Computed values

r²SCAN gives a nitrogen substitutional on carbon (site 1 of 4) in Ta₇ZrC₈ (space group P2/m) (6.25% N) a N(E) within ~0.4 eV of EF of 0.284 states/eV per atom. PBEsol gives R8 Ge (space group R-3) a N(E) within ~0.4 eV of EF of 0.148 states/eV per atom. PBE predicts that neutral antisite nickel on the palladium sublattice in Ni₂PdPtSi₄ (space group Pm) (32-atom cell) has a N(E) within ~0.4 eV of EF of 0.310 states/eV per atom. BLYP predicts that neutral antisite zinc on the antimony sublattice (site 3 of 4) in HgZnFe₂Sb₄ (space group P-3m1) (48-atom cell) has a N(E) within ~0.4 eV of EF of 0.785 states/eV per atom, a degree of spin polarisation around EF of -55.72 %, a total spin magnetic moment of the cell of 16.96 Bohr magnetons and a highest spin moment of any atom of 1.543 Bohr magnetons. PBEsol predicts that a neutral germanium-site vacancy in Ni₆GeSi (space group P4/mmm) (32-atom cell) (remark: doubtful) has a N(E) within ~0.4 eV of EF of 0.764 states/eV per atom and a degree of spin polarisation around EF of -16.18 %. LDA predicts that Nb₂TaBaO₆ (space group Amm2) has a N(E) within ~0.4 eV of EF of 0.332 states/eV per atom. PBEsol predicts that Si₂CGe (space group R3m) has a N(E) within ~0.4 eV of EF of 0.218 states/eV per atom. r²SCAN+rVV10+SOC gives Sn₂Au₃Ni₃ (space group R-3m) a N(E) within ~0.4 eV of EF of 0.460 states/eV per atom. PW91 predicts that a cobalt substitutional on iron in FeTi (space group Pm-3m) (25% Co) has a N(E) within ~0.4 eV of EF of 0.595 states/eV per atom, a degree of spin polarisation around EF of 24.99 %, a total spin magnetic moment of the cell of 0.783 Bohr magnetons and a highest spin moment of any atom of 0.659 Bohr magnetons. revTPSS predicts that a tungsten substitutional on chromium in orthorhombic CrB (1 in 12) has a N(E) within ~0.4 eV of EF of 0.665 states/eV per atom. PBE+D3(BJ) predicts that Nb3WSe4S4 (space group P1) (remark: doubtful) has a N(E) within ~0.4 eV of EF of 0.554 states/eV per atom. PBEsol predicts that In (space group I4/mmm) has a N(E) within ~0.4 eV of EF of 0.425 states/eV per atom. PBEsol predicts that a neutral nitrogen-site vacancy in WTaCN (space group Pmm2) (32-atom cell) (remark: doubtful) has a N(E) within ~0.4 eV of EF of 0.167 states/eV per atom. r²SCAN predicts that Al₃InN₂AsP (space group Pm) has a N(E) within ~0.4 eV of EF of 0.070 states/eV per atom. PBE gives WNb₂TaO₈ (space group Cmm2) a N(E) within ~0.4 eV of EF of 0.405 states/eV per atom. PBEsol predicts that Ta₂C (space group I4/mcm) has a N(E) within ~0.4 eV of EF of 0.451 states/eV per atom. LDA gives TaMoS4 (space group P-6m2) a N(E) within ~0.4 eV of EF of 0.336 states/eV per atom. r²SCAN predicts that a neutral hafnium-site vacancy in Ti₂ZrHfN₄ (space group C2/m) (32-atom cell) has a N(E) within ~0.4 eV of EF of 0.313 states/eV per atom. r²SCAN+D3(BJ) gives a neutral bismuth-site vacancy in Laves phase Bi₂Cs (space group Fd-3m) (24-atom cell) (remark: doubtful) a N(E) within ~0.4 eV of EF of 0.350 states/eV per atom. PBE gives GaAl₂Au₃Te₆ (space group Cm) a N(E) within ~0.4 eV of EF of 0.267 states/eV per atom. PBEsol predicts that neutral interstitial nickel in NiCoTi₂Si₈ (space group Cmmm) (24-atom cell) has a N(E) within ~0.4 eV of EF of 0.367 states/eV per atom. r²SCAN predicts that a copper substitutional on aluminum (site 2 of 3) in Al₆TaNb (space group Cmmm) (1 in 24) has a N(E) within ~0.4 eV of EF of 0.233 states/eV per atom. PBE predicts that Sb substituting for Te (site 4 of 4) in Mo3ReTe8 (space group Pmm2) (3.12% Sb) has a N(E) within ~0.4 eV of EF of 0.300 states/eV per atom. PBEsol predicts that a neutral carbon-site vacancy (4-fold site) in MoSiC₂ (space group R3m) (28-atom cell) (remark: doubtful: the average over energy may be far from the value at the Fermi level itself, and can even change the other way) has a N(E) within ~0.4 eV of EF of 0.431 states/eV per atom. rev-vdW-DF2 gives a neutral Cu vacancy in CuAl5 (space group Cmmm) (36-atom cell) a N(E) within ~0.4 eV of EF of 0.383 states/eV per atom. r²SCAN predicts that Au substituting for Pt (12-fold site) in Pt5HgP (space group P4/mmm) (1 in 20) has a N(E) within ~0.4 eV of EF of 0.373 states/eV per atom. PBE+D3(BJ) predicts that Br substituting for S (next to 3 W) in TaWS2Se2 (space group P3m1) (1 in 8) (remark: doubtful: the average over energy may be far from the value at the Fermi level itself, and can even change the other way) has a N(E) within ~0.4 eV of EF of 0.351 states/eV per atom. PBE gives Si₃C (space group P-4m2) a N(E) within ~0.4 eV of EF of 0.104 states/eV per atom. PBE predicts that a zinc substitutional on silicon in WGeSi (space group P4/mmm) (12.5% Zn) has a N(E) within ~0.4 eV of EF of 0.273 states/eV per atom. PBE gives a neutral platinum-site vacancy (next to 2 Cu and 10 Pt) in CuPt₇ (space group Fm-3m) (32-atom cell) a N(E) within ~0.4 eV of EF of 1.208 states/eV per atom. PBEsol gives Pd4Se3S5 (space group R3) a N(E) within ~0.4 eV of EF of 0.574 states/eV per atom. PBEsol gives Cu₄Ru₄Zr₂YTb (space group P3m1) a N(E) within ~0.4 eV of EF of 1.279 states/eV per atom, a degree of spin polarisation around EF of -31.45 % and a highest spin moment of any atom of 5.968 Bohr magnetons.